First-principles data

At the ωB97X level, CsPbBr₃ (cesium lead tribromide) (No. 167) (+3% biaxial strain in the (0001) plane, other dimensions held) shows a computed E_g (direct) of 6.761 eV, a strain energy per atom of 11.45 meV per atom and an average in-plane stress (σ_xx + σ_yy)/2 (tensile > 0) of 1.444 GPa.
At the PBEsol level, NaBC (No. 194) (+3% biaxial strain in the (0001) plane, other dimensions held) (remark: without LO-TO splitting) shows a top zone-centre optical mode of 939 cm⁻¹.